DFT results

SrPdCu (Pnma) by r2SCAN meta-GGA -> formation energy from the elements -0.34 eV/atom